DFT results

germanium (Fd-3m), 90° Shockley partial dislocation with an N interstitial, Burgers vector 1/6⟨112⟩, line along ⟨110⟩, glide plane (111), core structure: glide set, with the double-period reconstruction, one defect per 16.1 Å of line | r²SCAN | distance from N to its nearest atom (at the core, charge -1): 1.89 Å | Löwdin charge of N (at the core, charge -1): -0.79 e | distance of its best site from the core's centre (charge -1): 1.2 Å | excess Voronoi volume of its best site in the clean core (charge -1): 2.2 %